According to HSE06, Mg3HgZnSe5 (space group R3m) (on the lattice of Mg3HgZnS5) has a calculated E_gap of 2.0 eV.